DFT results

InBSb2 (R3m), at 3 GPa by r²SCAN -> N(E) within ~0.2 eV of EF 0.164 states/eV per atom, mean Fermi speed 4.341 10⁵ m/s
C40 NbSi2, under uniaxial strain of +3% in the [1-100] direction by AM05 -> N(E) within ~0.2 eV of EF 0.378 states/eV per atom
NbSiC2 (P3m1, no. 156) by r²SCAN -> N(E) within ~0.2 eV of EF 0.210 states/eV per atom
TiW (Cmmm, no. 65), under uniaxial strain of +2.4% in the [001] direction by r²SCAN -> N(E) within ~0.2 eV of EF 1.357 states/eV per atom, mean Fermi speed 3.994 10⁵ m/s
rock-salt AgF (Fm-3m) by revPBE (remark: doubtful) -> N(E) within ~0.2 eV of EF 0.156 states/eV per atom
CdMg (P-6m2), on the lattice of CdZn by LDA -> N(E) within ~0.2 eV of EF 0.255 states/eV per atom, mean Fermi speed 12.34 10⁵ m/s, Voigt–Reuss–Hill shear modulus 39.32 GPa, isotropic Young's modulus in the Voigt–Reuss–Hill (VRH) scheme 105.2 GPa, stiffness matrix element C11 215.0 GPa, stiffness matrix element C12 105.1 GPa
HfSTe, atomically thin sheet, strained +0.5% along both in-plane axes by PBE (remark: doubtful) -> N(E) within ~0.2 eV of EF 0.155 states/eV per atom
Zr2HfSnTe8, atomically thin sheet by LDA (remark: doubtful) -> N(E) within ~0.2 eV of EF 0.330 states/eV per atom
PdAu (R-3m, no. 166), +1% (0001) biaxial strain, out-of-plane dimension fixed by PBEsol (remark: doubtful) -> N(E) within ~0.2 eV of EF 0.669 states/eV per atom
ZrTi2VSi4 (Pmm2, no. 25), at the lattice parameters of TaTi2VSi4 by PBEsol (remark: doubtful: the k-mesh, or the interpolation on it, may be too coarse) -> N(E) within ~0.2 eV of EF 0.611 states/eV per atom
TaMoCo6 (P4/mmm, no. 123), +4.5% (001) biaxial strain, out-of-plane dimension fixed by PBE -> N(E) within ~0.2 eV of EF 0.721 states/eV per atom, spin polarization ratio near the Fermi energy -52.23 %, largest atomic spin magnetic moment 0.808 Bohr magnetons, strain-induced change in total energy 66.98 meV/atom, average in-plane normal stress (+ tensile, − compressive) 18.75 GPa
NaAgO4 (P2/m) by r²SCAN (remark: doubtful: the average over energy may be far from the value at the Fermi level itself, and can even change the other way) -> N(E) within ~0.2 eV of EF 0.605 states/eV per atom
L12 AuCu3, (001)-plane biaxial strain: +1.6% by BLYP -> N(E) within ~0.2 eV of EF 0.288 states/eV per atom, strain-induced change in total energy 1.792 meV/atom, average in-plane normal stress (+ tensile, − compressive) 1.305 GPa
Pt2CuAl5 (Pm), on the lattice of Ni2CuAl5 by rSCAN -> N(E) within ~0.2 eV of EF 0.267 states/eV per atom
CuCo2Ge2 (Pmma, no. 51) by PBE -> N(E) within ~0.2 eV of EF 0.579 states/eV per atom, spin polarization ratio near the Fermi energy -10.75 %, largest atomic spin magnetic moment 0.387 Bohr magnetons
Si5C3Ge2 (R3m, no. 160), at 1.5 gigapascals by GFN1-xTB (tight binding) -> N(E) within ~0.2 eV of EF 0.328 states/eV per atom
TaW3Ag (Cm, no. 8) by r²SCAN+rVV10 (remark: doubtful: the average over energy may be far from the value at the Fermi level itself, and can even change the other way) -> N(E) within ~0.2 eV of EF 0.619 states/eV per atom
Ru2IrNi (Pmm2), +0.5% uniaxial strain along [100] by PBEsol -> N(E) within ~0.2 eV of EF 1.180 states/eV per atom, mean Fermi speed 3.125 10⁵ m/s, strain-induced change in total energy 0.373 meV/atom, uniaxial stress (tension positive) 2.075 GPa
Si3C2Ge (P3m1) by LDA -> N(E) within ~0.2 eV of EF 0.225 states/eV per atom
TiPtSiGe (Pmc2_1, no. 26), (001)-plane biaxial strain: +3% by r²SCAN -> N(E) within ~0.2 eV of EF 0.506 states/eV per atom, strain-induced change in total energy 14.24 meV/atom, average in-plane normal stress (+ tensile, − compressive) 4.641 GPa
MoRe (R-3m, no. 166) by PBE -> N(E) within ~0.2 eV of EF 0.914 states/eV per atom, mean Fermi speed 6.349 10⁵ m/s
MgTaInC (P-6m2, no. 187) by LAK -> N(E) within ~0.2 eV of EF 0.466 states/eV per atom
SrHgCl3 (R3c, no. 161) by r²SCAN -> N(E) within ~0.2 eV of EF 0.397 states/eV per atom
Fe2Co3Pt3 (P-4m2, no. 115), (001)-plane biaxial strain: +1.6% by PBEsol -> N(E) within ~0.2 eV of EF 0.827 states/eV per atom, spin polarization ratio near the Fermi energy -50.54 %, largest atomic spin magnetic moment 3.052 Bohr magnetons
NbZrCN (P4/mmm) by PBE -> N(E) within ~0.2 eV of EF 0.362 states/eV per atom, mean Fermi speed 7.793 10⁵ m/s
HfSnSe2Te2 (P3m1) by SCAN -> N(E) within ~0.2 eV of EF 0.167 states/eV per atom
Fe7Co (P-6m2, no. 187) by PBEsol -> N(E) within ~0.2 eV of EF 1.292 states/eV per atom, spin polarization ratio near the Fermi energy 5.30 %, largest atomic spin magnetic moment 0.683 Bohr magnetons
La2MnAlO6 (P4/mmm, no. 123), at 2.5 gigapascals by PBEsol (remark: doubtful) -> N(E) within ~0.2 eV of EF 0.208 states/eV per atom, spin polarization ratio near the Fermi energy -47.75 %, largest atomic spin magnetic moment 3.115 Bohr magnetons
AgGaOTe (R3m, no. 160), at 2 gigapascals by r²SCAN -> N(E) within ~0.2 eV of EF 0.311 states/eV per atom
TaAl2 (Fm-3m) by RPBE -> N(E) within ~0.2 eV of EF 1.052 states/eV per atom, mean Fermi speed 3.648 10⁵ m/s
TiOBr, atomically thin sheet by r²SCAN+rVV10 -> N(E) within ~0.2 eV of EF 0.571 states/eV per atom
PbCdH4 (P4/mmm, no. 123), at 6 gigapascals by LDA -> N(E) within ~0.2 eV of EF 0.152 states/eV per atom